In experiments on bulk Si (Fd-3m), the smallest direct gap is 3.48 eV. TASK predicts that the elemental silicon (110) surface (P21/m, monoclinic) (9.7 Å slab, dangling bonds saturated with H) has a computed direct gap Eg,dir of 1.996 eV.
r²SCAN+rVV10 predicts that Zr substituting for Mo (site 2 of 2) in beta′-MoO3 (P21/c) (1 in 8) has a net magnetic moment of the simulation cell (spin only) of 2 μ_B and a largest local spin magnetic moment μ_spin of 0.742 μ_B.
HISS predicts that a sheet of ScSbSe3 (P21/m) (2 layers) has a computed bandgap energy of 1.43 eV.
r²SCAN+SOC gives Rh_Ir in L12 TaIr3 (1/24 substitution) a substitution energy of 0.08 eV.
HSE06 hybrid DFT predicts that the LaZn2In (001) surface (Pmma, orthorhombic) (film thickness 15.3 Å) has a computed bandgap energy of 0.00 eV.
HSE06 hybrid DFT gives Al_Tl in Li2AgTlCl6 (R3, rhombohedral) (1/4 substitution) a substitution energy of -3.49 eV.
DFT (PBEsol) predicts that the Au4Cu4In (100) surface (I4/m, tetragonal) (film thickness 16.1 Å) (remark: doubtful) has a density of states N(E) averaged over approximately EF ± 0.2 eV of 0.325 states/eV per atom.
r2SCAN meta-GGA gives the Ru3PtNi2 (100) surface (Pmma, orthorhombic) (film thickness 5.6 Å) a computed bandgap energy of 0.00 eV.
mBEEF predicts that Sr3Mg3In8 (Immm) (remark: doubtful: it includes the strain energy of another functional's geometry) has a heat of formation of -0.43 eV atom⁻¹.
DFT (PBEsol) predicts that neutral V_N (site 2 of 4) in Zr4NbCN4 (R3m, rhombohedral) (supercell size: 30 atoms, reference: pure elements) (remark: doubtful: it relaxed to a cell whose proportions differ from the given one's by over 8%) has an E_form of 3.37 eV.
HSE06 hybrid DFT predicts that the D022 WNi3 (100) surface (film thickness 3.5 Å) has a computed bandgap energy of 0.00 eV.
HSE06 hybrid DFT gives Rh substituting for Mg in wurtzite MgTe (P63mc) (1 in 18) a substitution energy of 2.70 eV.
DFT (PBEsol) gives the CeTiGe (001) surface (I4/mmm, tetragonal) (film thickness 7.9 Å) a density of states N(E) averaged over approximately EF ± 0.2 eV of 3.547 states/eV per atom, an electron spin polarization in an energy window around EF of 50.04 % and a largest local spin magnetic moment μ_spin of 0.700 μ_B.
rVV10 predicts that FePd2O6 (P-31m, trigonal) (remark: doubtful) has an atomic volume of 11.2 Å³ per atom.
BLYP predicts that Au_Cd in orthorhombic cadmium diphosphide (1/8 substitution) (remark: doubtful: it includes the strain energy of another functional's geometry) has a substitution energy of 0.90 eV.
DFT (PBEsol) predicts that MnCu2Ga (Fm-3m, cubic) has an elastic stiffness constant C12 of 140.7 GPa, an elastic stiffness constant C44 of 103.5 GPa, a largest local spin magnetic moment μ_spin of 3.413 μ_B and a Poisson's ratio from the Hill-averaged bulk and shear moduli of 0.388.